## Ta2C [P-3m1], Au migration by the vacancy mechanism, on Ta's site, paired with a vacancy of Ta
DFT-r2SCAN results
remark: not checked against measurements
solute-vacancy binding energy (positive if they attract): 1.11 eV